Calculated properties

We ran r2SCAN+U+rVV10 on F7 La1 V1 in P-1, No. 2 and found that its cell volume per atom is 13 Å^3/atom.
When Ni1 Sn1 Ta1 in F-43m, No. 216 is calculated with r2SCAN, the E_form is -0.1 eV per atom.
When Au1 B1 Ni1 in P-3m1, No. 164 is calculated with r2SCAN, the density is 12.76 g/cm³, the ΔE vs. competing phases is 123 meV/atom, the cohesive energy is 4.80 eV per atom and the total density of states (TDOS) at EF is 0.35 per eV per atom.
When Cu2 O5 Sn1 in P2/c, No. 13 is calculated with r2SCAN+rVV10, the cell volume per atom is 12 Å^3/atom.
We ran r2SCAN on CuAu-type NiPt and found that its E_form is -0.1 eV per atom. When Pt0.5Ni0.5 (alloy, Fm-3m) is measured, the formation enthalpy is -9.264 kJ/mol (298 K, solid solution, from solid Pt and Ni).
We ran r2SCAN on Pt3C in P-1 and found that its density is 18.10 g/cm³, its ΔE vs. competing phases is 66 meV/atom, its cohesive energy is 6.10 eV per atom and its total density of states (TDOS) at EF is 1.24 per eV per atom.
When InSbO3 in R-3 is calculated with r2SCAN+rVV10, the E_form is -1.6 eV per atom.
We ran r2SCANh on Hf1 Na2 S3 in C2/m, No. 12 and found that its calculated band gap Eg is 3.1 eV.
We ran r2SCAN on Bi1 In1 O4 in P21/c, No. 14 and found that its cell volume per atom is 13 Å^3/atom.
When Co1 Mo2 Nb2 S8 in Imm2, No. 44 is calculated with r2SCAN+rVV10, the cell volume per atom is 18 Å^3/atom.
When Ag4 Mn3 S16 V5 in P1, No. 1 is calculated with r2SCAN+rVV10, the cell volume per atom is 18 Å^3/atom.
When C3 Mo1 Ti2 in Pnma, No. 62 is calculated with isotropic Eliashberg theory in PBEsol, the isotropic Eliashberg Tc is 9.3 K.
When Cl3 Cu1 K1 in Pnma, No. 62 is calculated with r2SCAN+U, the density is 2.88 g/cm³ and the ΔE vs. competing phases is 18 meV/atom. In experiments on Cl3 Cu1 K1 (monoclinic, P21/c), the density is 2.86 g/cm³.
We ran r2SCAN on As4 Cu29 Mg1 O40 in P-1, No. 2 and found that its G is 36 GPa and its Young's modulus E is 99 GPa.
We ran HSE06 on S4 Sn3 in C2/m, No. 12 and found that its calculated smallest direct gap is 0.74 eV and its calculated band gap with SOC is 0.74 eV.
When Fe17 Mn6 O32 in P-1, No. 2 is calculated with r2SCAN+U, the E_form is -1.7 eV per atom.
We ran r2SCAN+rVV10 on V3PdSb3 in P21/c (remark: the magnetic order is undecided) and found that its net magnetic moment μ is 0.0 μB/atom.
When Cs1 Cu1 Hf1 S3 in P21/m, No. 11 is calculated with r2SCAN (remark: the crystal is unstable), the reaction energy for loss of solid sulfur is 1.54 eV per S atom.
We ran r2SCAN on Al14 Cu1 Fe7 in P4/mmm, No. 123 and found that its density is 4.99 g/cm³, its ΔE vs. competing phases is 4 meV/atom, its cohesive energy is 4.20 eV per atom and its total density of states (TDOS) at EF is 0.10 per eV per atom.
We ran r2SCAN+rVV10 on Cu1 P1 Sn1 in P63/mmc, No. 194 and found that its net magnetic moment μ is 0.0 μB/atom.
When B2 Co14 La1 in I4/mmm, No. 139 is calculated with r2SCAN (remark: the magnetic order is undecided), the net magnetic moment μ is 0.0 μB/atom.
We ran r2SCAN on C8 Ti1 in P6/mmm, No. 191 and found that its E_form is 0.1 eV per atom.
When ordered Sn0.75Si0.25 in I-42d, No. 122 is calculated with r2SCAN, the density is 5.16 g/cm³, the ΔE vs. competing phases is 88 meV/atom and the cohesive energy is 3.52 eV per atom.
When Bi1 Co1 Si2 in Immm, No. 71 is calculated with r2SCAN+rVV10, the cell volume per atom is 19 Å^3/atom.
We ran HSE06 on Cs6 Mg1 S12 Sc4 Ti1 in P2/m, No. 10 and found that its density is 3.90 g/cm³ and its ΔE vs. competing phases is 83 meV/atom.
When Co1 Si2 Ta1 in Immm, No. 71 is calculated with r2SCAN, the E_form is -0.5 eV per atom.
We ran r2SCAN+U+rVV10 on Cd1 Cu2 O2 in I41/amd, No. 141 and found that its cell volume per atom is 12 Å^3/atom.
When Ag1 Cd2 Te3 Tl1 in P63/mmc, No. 194 is calculated with r2SCAN+rVV10, the E_form is -0.3 eV per atom.
When Al1 Au1 Si2 in Pm, No. 6 is calculated with r2SCAN, the cell volume per atom is 19 Å^3/atom.
We ran r2SCAN on Co1 Si2 Y4 in C2/m, No. 12 and found that its E_form is -0.5 eV per atom.
We ran r2SCAN on Fe4 Ga1 S8 in F-43m, No. 216 and found that its B0 is 70 GPa.
We ran PBEsol+DMFT at 600 K with a fixed double counting on B2 Fe2 Th1 in Fddd, No. 70 (double counting: fixed, bands: pbesol, kelvin: 600) and found that its share of the density of states projected onto magnetic ions at the poorer gap edge in dynamical mean-field theory (0 if there is no gap or a wide band sets it) is 0.00 %.